Formula	Symmetry	System	Functional	Remark	Result
(-111)-oriented monoclinic ZrO2 after surface hydroxylation (4.5 × 10¹⁴ OH/cm² in bridging sites)	-	Si atom (bonded to N and 3 C) of intact adsorbed SiMe3(NMe2), surface coverage 0.75 nm⁻²	r2SCAN+rVV10	a bond of the surface opens	Si–N bond length 1.80 Å; length of the shortest silicon–carbon bond 1.87 Å; d_max(Si–C) 1.88 Å; vertical position with respect to the top non-H surface atom prior to adsorption 2.2 Å
MeCHO adsorbed on α-cristobalite SiO2(101) with 4.9 single silanols per nm²	-	coverage 0.61 per nm², reacted: C2H5O2 (with OH from the surface, on Si)	rev-vdW-DF2//r2SCAN+rVV10	the same calculation in r2SCAN+rVV10 missed its lab check; other products may be lower	reactive adsorption energy from the gas (negative if exothermic) -0.81 eV
CsCl-type RhAl(110) / Si-terminated fluorite NiSi2(111) junction	-	listed from the bottom up, strained by up to 1.4%, each crystal's close-packed rows turned from the last one's by 9°	r2SCAN meta-GGA	an idealized interface	net QTAIM charge per unit area of the lower RhAl 0.9 e/nm²; Bader-partitioned net charge per unit area of the upper NiSi2 -0.9 e/nm²
C	P63/mmc	graphitic structure, in shear on (0001) along [2-1-10], other stresses relaxed	r2SCAN+rVV10	-	elastic strain energy per atom at a shear strain of 1.4% 0.0 meV per atom; elastic strain energy per atom at a shear strain of 3.5% 0.1 meV per atom; elastic strain energy per atom at a shear strain of 7% 0.5 meV per atom; elastic strain energy per atom at a shear strain of 8.8% 0.8 meV per atom; elastic strain energy per atom at a shear strain of 10.1% 1.0 meV per atom; elastic strain energy per atom at a shear strain of 10.5% 1.1 meV per atom
S + Ta system (two neutral atoms in free space)	-	different orbitals for different spins, lowest state found	scalar-relativistic r2SCAN	-	⟨S²⟩(R = 0.6 Å) 0.75; ⟨S²⟩(R = 0.7 Å) 0.75; ⟨S²⟩(R = 0.8 Å) 0.76; ⟨S²⟩(R = 0.9 Å) 0.75; ⟨S²⟩(R = 1 Å) 0.77; ⟨S²⟩(R = 1.1 Å) 0.79
Al(CH3)2(a) + MoO2Br2(a) → Al(CH3)2Br(a) + MoO2Br(a) on a Mo(111) surface	-	-	harmonic transition-state theory on optB88-vdW//rev-vdW-DF2	the same calculation in rev-vdW-DF2 missed its lab check on barriers; the barrier may be too low, as DFT didn't follow the whole path	log10 k_fwd (s⁻¹ per site, unit coverages) at 200 °C 6.4; log10 k_fwd (s⁻¹ per site, unit coverages) at 300 °C 7.4; log10 k_fwd (s⁻¹ per site, unit coverages) at 400 °C 8.1; log10 of the backward rate constant in site⁻¹ s⁻¹ at 300 °C and unit coverages 4.0
layered hexagonal AlN doped with 33.3 cat% In, held flat	-	Al32In16N48 SQS supercell, one configuration, coherent with wurtzite (0001) at +2% biaxial strain	r2SCAN meta-GGA	not checked against measurements	cell length a 3.312 Å; c 4.763 Å
reaction Rh(acac)(cod)(g) + 3/4 AlH3(N(CH3)3)(g) → Rh(s) + 3/4 AlH3(g) + CH2CO(g) + 23/4 C2H4(g) + 3/4 HCN(g) + CO(g)	-	acac: acetylacetonate, cod: 1,5-cyclooctadiene	rev-vdW-DF2	this method missed its lab check, putting depositions too far uphill	ZPE-uncorrected reaction energy (electronic energies only) 8.10 eV; reaction free energy at 200 °C with each gas at 1 bar 1.19 eV; reaction free energy at 300 °C with each gas at 1 bar -0.09 eV; reaction free energy at 400 °C with each gas at 1 bar -1.36 eV
N2OSi2	Cmc21	Si vacancy (V(Si)), net magnetization 0 μB (q = -2), 1 μB (q = -3), metastable geometry for q = -3	DD-r2SCAN	a lower electronic state was found; the carrier changes its orbital on the way; one vibration describes it poorly; such barriers missed their lab check, and real ones can be far lower	ΔEb for e⁻ capture (Marcus), initial charge state -2 0.00 eV
gas-phase reaction Nb(CF3)Cl4 → NbCl4 + CF3	-	-	r2SCAN-D4//PBE0-D3(BJ)	not checked against measurements	ΔH_diss(298 K) of the bond 146.7 kJ mol⁻¹
β-Ga2O3	C2/m	As on O's site, charge +2, spin 1/2, on the O site with 3 Ga at a mean 1.91 Å, about C1 symmetry, nucleus: Ga with 3 O at 1.80 to 1.84 Å and 1 As at 2.31 Å, 2.31 Å from the atom with the most spin	HSE06 hybrid DFT	this charge is never the stable one; the isotropic part lacks core polarization	A_iso(⁶⁹Ga) -53.0 MHz; axial hyperfine coupling constant b of ⁶⁹Ga (with A∥ = a + 2b) 1.67 MHz
gaseous CF3CH=CHCF3⁺	-	doublet, cation of: (E)-1,1,1,4,4,4-hexafluoro-2-butene	ωB97X-D3(BJ)	-	shortest bond distance r(C–F) 1.323 Å; longest C–F bond distance 1.332 Å; minimum C-C bond length 1.396 Å; max. bond length d(C-C) 1.533 Å; R_C–H 1.091 Å